Simulation summary

| crystal | symmetry | functional | shear modulus of elasticity [GPa] | modulus of elasticity [GPa] | ν | calculated density [g/cm3] | K [GPa] | universal anisotropic index |
|---|---|---|---|---|---|---|---|---|
| BaMnIrO6 | #149 | r2SCAN+U | 41.1 | 109 | 0.32 | 6.13 | 97.7 | 1.0 |
| La2Pt2Ag | #127 | DFT (r2SCAN) | 23.8 | 65.4 | 0.37 | 10.6 | 85.2 | 0.77 |